Calculated properties

[r²SCAN on r²SCAN+rVV10 geometries] a free-standing (10-10) film of 4 cation layers cut from hexagonal (P-3m1) La2O3, indexed on a 3.9 × 3.9 × 6.1 Å cell, 2×1 cell, with 2 H2O taken up on each face per 48 Å² cell (remark: the same calculation in r2SCAN+rVV10 missed its lab check; the bare film is only metastable): binding energy per adsorbed H₂O relative to the pristine film (negative for favorable binding) = -2.179 eV
[HSE] monoclinic HfO2 [P21/c], Sc on Hf's site next to W on Hf's site, charge 0, spin 1/2, about C1 symmetry, nucleus: O with 1 W at 1.92 Å and 2 Hf at 2.15 to 2.18 Å, 1.92 Å from the atom with the most spin: oxygen-17 hyperfine interaction tensor eigenvalue closest to zero = 6.57 MHz, intermediate-magnitude principal value of the ¹⁷O hyperfine tensor = -7.98 MHz, ¹⁷O HFC principal value Aii (greatest in magnitude) = 12.0 MHz, A_iso^core(¹⁷O) = 0.76 MHz
[r²SCAN+rVV10] a-InGaZnO₄ (6.9 OH/nm²), band of the antisymmetric Zn-O stretch of O bonded to Hf and two Zn (one mode per cell) at the reacting site after the step O-H* + O-HfCl3* → (O)2HfCl2* + HCl (earlier: HfCl4 binds at O-H and loses Cl as HCl), cell area 1.2 nm² (remark: not checked against measurements; one small patch, and a learned potential made the glass; the product may have lower forms; less sure, as it couples to atoms that were held): out-of-plane IR intensity per cell = 1.7 km/mol
[r²SCAN with half a core hole] amorphous phase of In-Ga-Zn-O with 2:1:2 cation stoichiometry, O atom (neighbours Ga at 1.84 Å (which has 4 O), Zn at 1.87 Å (3 O), Zn at 1.91 Å (4 O); 3.33 Å from the defect) at an O vacancy (charge 0; the missing O was bonded to 2 In and 1 Zn; nearest metals In at 1.9 Å, Zn at 2.3 Å, Zn at 2.6 Å, In at 2.7 Å and Zn at 3.2 Å), convolved with a 1 eV broadening function, energies calibrated on the observed peak of ZnO (remark: such values missed their lab check; a learned potential made the glass; it may ionize in a larger cell): O K-edge absorption threshold (taken at a cross-section of 0.25 Mb) = 531.85 eV, absorption-weighted mean photon energy ⟨E⟩ at the O K edge from 528 to 548 eV = 539.18 eV, O K-edge XAS peak position (1st of 6 peaks) = 534.3 eV, energy of the 2nd of 6 maxima in the oxygen K-edge X-ray absorption spectrum = 535.7 eV, O K-edge photoabsorption peak location (no. 3 of 6) = 537.8 eV, energy of the 4th of 6 peaks in the oxygen K-edge X-ray absorption spectrum = 540.2 eV
[PBEsol at r²SCAN's lattice] alpha-GaN, F_{N}–Sc_{Ga} center, charge +2, Cs symmetry, local vibrational mode: the only one, mainly a stretch of Sc-F, in a phonon gap (remark: its lab check passed, but had no case like this): harmonic vibrational frequency = 414 1/cm
[ωB97M-V/SMD//B3LYP-D4 with 12 explicit outer waters and a learned potential's vibrations] aqueous conversion of [Ba(C6H5O2)(H2O)8]⁺ (capped square antiprismatic, singlet, ligand bound by 1 phenolic O, protonated at phenolic O) to [Ba(C6H5O2)(H2O)7]⁺ (square antiprismatic, singlet, ligand bound by 1 phenolic O, protonated at phenolic O), balanced by liquid water; ligand, in any protonation state: catecholate (remark: not checked against measurements; unsure by about 10 kJ/mol): standard Gibbs free energy change at 25 °C = 15.0 kJ mol⁻¹
[HSE] zinc-blende Si₀.₅Ge₀.₅, vanadium incorporated on the Si sublattice, an ordered alloy, charge -1, spin 1, about Td symmetry, nucleus: Ge with 3 Si at 2.38 to 2.39 Å and 1 V at 2.47 Å, 2.47 Å from the atom with the most spin, mean of 4 alike: N↑ − N↓ in the atom's Voronoi cell = -0.045 electrons, atomic s spin population ρs (PAW sphere) = -0.014 electrons, l = 1 component of the spin population in the atom's PAW sphere = -0.040 electrons, Nd↑ − Nd↓ in the atom's PAW sphere = 0.008 electrons
[RPBE//r²SCAN+rVV10] Ge(110):H with one H per top Ge, removal of one surface atom as GeH(g), 1.36 nm² surface cell (remark: not checked against measurements; an upper bound): lowest removal energy found among the sites, with any ligands supplied by the surface = 4.00 eV
[r²SCAN+rVV10] RuCp2 adsorbed on bare ZrN(100), coverage 0.73 per nm², intact (remark: partly dissociated, with a bond stretched by over 18%): net charge of the adsorbed species by Bader partitioning = -1.65 e, change in surface work function due to the adsorbate = 0.72 eV
[BEEF-vdW on rev-vdW-DF2 geometries] bare (111)-oriented gold surface, ordered monolayer of the carboxylic acid C11H5F17O2 (R-COOH → RCOO* + ½ H2, R = 1H,1H,2H,2H-perfluorodecyl) (remark: this kind of calculation missed its lab check; without the herringbone reconstruction): packing density with the lowest energy per molecule among 2.29, 2.75 and 3.43 = 3.43 molecules/nm²
[HSE] α-quartz SiO₂, C_{Si}–Vac_{O} center, spin state with total moment 0 μB for defect charge 0 and 1 μB for defect charge -1, metastable form of the defect at charge 0 (remark: it has rearranged away from the named sites; such values missed their lab check): Franck–Condon shift dFC in charge state 0, from the geometry of charge state -1 = 1.58 eV, Huang-Rhys parameter for charge state 0, from the relaxed geometry of charge state -1 = 43, effective phonon energy at charge 0, 0/-1 configuration coordinate = 31 meV, Franck–Condon shift dFC in charge state -1, from the geometry of charge state 0 = 1.67 eV, Huang-Rhys parameter for charge state -1, from the relaxed geometry of charge state 0 = 38, effective phonon energy at charge -1, 0/-1 configuration coordinate = 38 meV
[r²SCAN-D4/SMD//B3LYP-D4] the aqueous cleavage of the Ga-O bond of GaCl2(H2O)-OGa(OH)2(H2O) (a cluster model of Ga2O3) by water, 3 further explicit waters, in pure water, hydrolysis (remark: this method missed its lab check; includes the metal's uptake of water; the metal may hold too few waters; forms with a further bridge, which can be much lower, were left out): ΔG(separated reactants → reactant complex) at 25 °C = -16.9 kJ mol⁻¹, ΔG‡ (Ga–O cleavage, 25 °C, vs. separated reactants) = 13.4 kJ mol⁻¹, relative Gibbs energy of the post-reaction complex (25 °C, separated reactants as zero) = -11.2 kJ mol⁻¹
[PBEsol ΔSCF on r²SCAN+rVV10 geometries] (001)-oriented monoclinic ZrO₂ after surface hydroxylation (7.5 × 10¹⁴ OH/cm² in bridging sites), Zr atom (in C9H24N3Zr; bonded to 3 N, and to 3 O of the surface) of the adsorbed product of the step O-H* + Zr(NEtMe)4 → O-Zr(NEtMe)3* + HNEtMe, surface coverage 0.93 nm⁻² (remark: its lab check passed, but had no case like this; its calibration, in a metal, may not carry over; the product may have lower forms; less sure for a transition metal in a compound): Zr 3d5/2 binding energy (referenced to the vacuum level of the adsorbate-free surface, calibrated to one measured line) = 185.33 eV
[r²SCAN] a-InZnO (In:Zn = 1:1), O atom (bonded to 3 In and 2 Zn at 2.06 to 2.29 Å), non-defective cell, melt-quench realization 6 (remark: such values missed their lab check; a learned potential made the glass): ¹⁷O quadrupole coupling constant (C_Q) = 1.24 MHz, quadrupolar asymmetry parameter ηQ = 0.27
[RPBE ΔSCF on r²SCAN+rVV10 geometries] CoSi₂(111) (bare, Si-Co-Si termination), Br atom (bonded to Si and Co of the surface; one of 2 alike) of reacted SiBr4 (split into Br2Si (on Co and Si) and 2 × Br (on Co and Si)), surface coverage 0.91 nm⁻² (remark: not checked against measurements; other products may be lower): BE(Br 3d5/2) + Φ(adsorbate-free surface) − BE(Br 3d5/2, Br bonded to Si in SiBr₄ gas) = -2.39 eV
[rev-vdW-DF2] C2H5C5H4 overlayer on Al–Ru-terminated RuAl(110), surface cell area 1.01 nm² (remark: not checked against measurements): ΔEf per adsorbate at 1.0 nm^-2 vs. CH₄(g) and H₂(g), mean = 5.19 eV, ΔEf per adsorbate at 2.0 nm^-2 vs. CH₄(g) and H₂(g), mean = 5.35 eV, ΔEf per adsorbate at 3.0 nm^-2 vs. CH₄(g) and H₂(g), mean = 5.60 eV, ΔEf per adsorbate at 3.9 nm^-2 vs. CH₄(g) and H₂(g), mean = 5.80 eV
[HSE06-D3(BJ)//r²SCAN+rVV10] hydrogen-passivated (2×1) reconstruction of the germanium (001) surface, outside the reaction site, reaction Br* + H* → HBr(g) (recombinative desorption) at neighbouring atoms of two dimers in one row (Ge-Br and Sn-H), 2.56 nm² surface cell (remark: not checked against measurements): reaction energy ΔEr to the isolated products = 2.18 eV, ΔEr to the adsorbed product state, prior to desorption = 1.75 eV, energy cost of desorbing the gaseous product from the surface = 0.43 eV
[RPBE//rev-vdW-DF2] reaction Al(N(CH3)2)(acac)* → Al(N(CH3)2)* + acac* on Al/Cu-terminated θ-CuAl2(101), acac: acetylacetonate (remark: DFT didn't follow the whole path): barrier height from the adsorbed reactant to the transition state = 1.19 eV
[r²SCAN+rVV10] ferroelectric t-KNbO₃(001) (P4mm) between (001)-oriented iridium plates with no voltage across them, 16 cation layers, NbO₂ at the bottom and KO at the top, fcc Ir coherently strained to the film, ideal abrupt interfaces, single-domain, P ↑ spontaneously reversed from P ↓, layers numbered upward from the bottom (remark: not checked against measurements): out-of-plane polar cation–anion displacement in cation layer 1 = 0.02 angstrom, out-of-plane polar cation–anion displacement in cation layer 2 = 0.15 angstrom, out-of-plane polar cation–anion displacement in cation layer 3 = 0.14 angstrom, out-of-plane polar cation–anion displacement in cation layer 4 = 0.10 angstrom, out-of-plane polar cation–anion displacement in cation layer 5 = 0.15 angstrom, out-of-plane polar cation–anion displacement in cation layer 6 = 0.09 angstrom
[ωB97M-V/SMD//B3LYP-D4] wet-etch reaction in which aqueous OH⁻ breaks the Si-Si bond of silicon modeled as a SiH₂(SiH₃)-SiH₃ cluster, microsolvated with 1 extra H2O, 1 mol·L⁻¹ etchant, associative (via adduct) (remark: this method missed its lab check; the vibrations don't confirm a saddle; with so few waters the separated reactants lie too high, so the etchant seems too reactive): ΔG_TS1 relative to the sum of the isolated reactants (Si–O bond making, T = 25 °C) = 32.7 kJ mol⁻¹
[HSE06 on r²SCAN geometries] amorphous phase of In-Ga-Zn-O with 3:1:1 cation stoichiometry, O atom (bonded to 3 In and 1 Zn; 3.93 Å from the defect) at interstitial H (charge +1; as a hydroxyl; nearest metals In at 2.6 Å, Ga at 2.7 Å, In at 2.7 Å, In at 2.8 Å and In at 2.8 Å) (remark: such values missed their lab check; a learned potential made the glass): ¹⁷O quadrupole coupling constant (C_Q) = -1.52 MHz
[HSE06 on r²SCAN geometries] amorphous phase of In-Ga-Zn-O with 1:4:1 cation stoichiometry, Ga atom (neighbours O at 1.78, 1.84 and 1.95 Å; nearest metal Zn at 2.56 Å; 1.5 Å from the defect) with the most spin in its sphere at an O vacancy with one H 3.7 Å away (charge 0; as H on metal; the missing O was bonded to 3 Ga; the metals nearest to the vacant site are Ga at 1.5 Å, Zn at 2.1 Å, Ga at 2.6 Å, Ga at 3.1 Å and In at 4.0 Å) (remark: a learned potential made the glass; this form is never the stable one in HSE06): s contribution to the local spin moment in the PAW sphere = 0.069 electrons, p contribution to the atom's net spin in its projector augmented-wave (PAW) sphere = 0.105 electrons, atomic d spin population ρd within the PAW radius = 0.020 electrons
[r²SCAN-D4//ωB97X-D3(BJ)] gas-phase ligand exchange Hf(N(CH3)2)3Cp + AlCl3 → Hf(N(CH3)2)3Cl + AlCpCl2 (remark: not checked against measurements): ΔH_rxn at 298 K = 9.0 kJ mol⁻¹
[r²SCAN+rVV10] a-GeSe, reaction Ge-Ge + HF → Ge-F + H-Ge of one molecule with one Ge-Ge bond, one 2.62 Å Ge–Ge bond picked for a low transition state, attacked Ge bonded to 2 Se and 2 Ge, leaving Ge bonded to 1 Se and 2 Ge at 81° and 101° to the bond (remark: this method missed its lab check on reaction energies; a learned potential made the glass; other bonds change too): reaction energy ΔE referenced to the isolated molecule and the bare glass, negative if favorable = 0.60 eV